Calculated properties

TaInSr$_2$O$_6$ (space group C2/m), (11$\bar{1}$) slab, terminated by Sr$_{1.5}$O$_{1.5}$ (out of Sr$_2$O$_2$) over O, from the bulk band edges / HSE06 / electron affinity -0.40 eV
SnAg$_2$Te$_2$Se (space group Cmc2$_1$), (110) slab, terminated by SnTeSe over Ag, from the bulk band edges / r²SCAN+rVV10 / electron affinity 5.04 eV
Fe$_7$Ca$_2$O$_{11}$ (space group C2/m), (110) slab, terminated by Ca over FeO, from the bulk band edges / HSE06 / electron affinity 2.30 eV
ZrAlSbO$_6$ (space group P4$_2$nm), (110) slab, terminated by 2 O over O, from the bulk band edges / r²SCAN / electron affinity 4.69 eV
Zn$_2$TeS (space group Cm), (11$\bar{3}$) slab, terminated by Zn$_2$TeS over Zn$_2$TeS, from the bulk band edges / r²SCAN / electron affinity 3.82 eV
antiperovskite PbCa$_3$O (space group Pm$\bar{3}$m), (110) slab, terminated by half a layer of Ca over CaPbO, from the bulk band edges / r²SCAN / electron affinity 1.61 eV
Ba$_4$RbSb$_3$O (space group I4/mcm), (101) slab, terminated by half a layer of RbBa$_2$ over Sb, from the bulk band edges / HSE06 / electron affinity 1.33 eV
TiAg$_2$SrS$_4$ (space group I222), (010) slab, terminated by 2 S over SrAg$_2$Ti, from the bulk band edges / HSE06 / electron affinity 4.41 eV
AgCuAl2Te4(110) (space group I-4), terminated by Te over CuAlTe, from the bulk band edges / r²SCAN+rVV10 / electron affinity 3.58 eV
Ba$_3$Se$_4$I$_2$ (space group C2/c), (110) slab, terminated by Ba over Se and I, from the bulk band edges / HSE06 / electron affinity 1.96 eV
V$_4$Al$_2$O$_9$ (space group C2/c), (100) slab, terminated by O over V$_2$O$_2$, from the bulk band edges / HSE06 / electron affinity 4.28 eV
AlTa2O6 (space group P42/mnm), (001) surface, ending in TaO2 over AlO2, from the bulk band edges / r²SCAN / electron affinity 4.39 eV
Cd4Te3S (space group Pmn21), (100) surface, ending in Cd over 2 Te, from the bulk band edges / r²SCAN+rVV10 / electron affinity 4.38 eV
CrLaS$_3$ (space group Pnma), (100) slab, terminated by S over La, from the bulk band edges / r²SCAN / electron affinity 4.76 eV
Cu3TaTe3Se (space group R3m), (10-11) surface, ending in half a plane of Cu over Te, from the bulk band edges / r²SCAN+rVV10 / electron affinity 3.29 eV
CuKO$_2$ (space group Cmcm), (010) slab, terminated by K over 2 O, from the bulk band edges / HSE06 / electron affinity 1.43 eV
Ti$_4$BaO$_9$ (space group Pmmn), (012) slab, terminated by O over Ba (out of BaTi$_2$O), TiO$_3$, Ti, O, O, O, O, Ti$_2$O (out of BaTi$_2$O) and O, from the bulk band edges / r²SCAN / electron affinity 3.34 eV
Zn3Mn3O8 (space group C2/m), (11-1) surface, ending in half a plane of Zn over Mn2O4, from the bulk band edges / HSE06 / electron affinity 4.04 eV
GaInMgF$_6$ (space group P312), (0001) slab, terminated by half a layer of In over 3 F, from the bulk band edges / HSE06 / electron affinity 1.69 eV
CaFe2O4-type La$_2$BaO$_4$, (100) slab, terminated by half a layer of Ba over O, from the bulk band edges / r²SCAN / electron affinity 0.04 eV
Ag$_2$ZrSe$_2$O$_6$F$_2$ (space group Cmce), (021) slab, terminated by half a layer of Ag$_2$Se$_4$ over O, from the bulk band edges / HSE06 / electron affinity 2.91 eV
InCd$_2$AgSe$_4$ (space group I$\bar{4}$2m), (101) slab, terminated by half a layer of Ag over Se, from the bulk band edges / HSE06 / electron affinity 4.89 eV
InAgSeS (space group Cc), (110) slab, terminated by S over In, S and In, from the bulk band edges / HSE06 / electron affinity 5.15 eV
La3SiN4F (space group Pnma), (011) surface, ending in F over La, from the bulk band edges / HSE06 / electron affinity 0.06 eV
Bi$_2$Sr$_2$O$_5$ (space group P2$_1$/m), (100) slab, terminated by O over Bi, from the bulk band edges / r²SCAN / electron affinity 2.54 eV
Hg2P3Cl (space group C2/c), (100) surface, ending in Hg over P, from the bulk band edges / r²SCAN / electron affinity 4.21 eV
Sc$_3$BiS$_6$ (space group P2$_1$/m), (100) slab, terminated by S over Sc, S and S, from the bulk band edges / HSE06 / electron affinity 3.48 eV
dittmarite-type KMgPO$_4$·H$_2$O, (110) slab, terminated by H over O and O, from the bulk band edges / HSE06 / electron affinity 0.12 eV
MgCu$_2$GeTe$_4$ (space group I$\bar{4}$2m), (110) slab, terminated by MgGeTe$_2$ over Te, from the bulk band edges / r²SCAN+rVV10 / electron affinity 4.84 eV
NbLaBa$_2$O$_6$ (space group C2/m), (11$\bar{1}$) slab, terminated by O over LaNbO$_2$, from the bulk band edges / HSE06 / electron affinity 1.31 eV
Ca3AlN3 (space group P21/c), (100) surface, ending in Ca over Ca and N, from the bulk band edges / r²SCAN / electron affinity -0.65 eV
K$_2$U$_3$O$_{20}$I$_4$ (space group P$\bar{1}$), (001) slab, terminated by OI (out of O$_3$I) over 2 O (out of O$_3$I) and I, from the bulk band edges / HSE06 / electron affinity 2.52 eV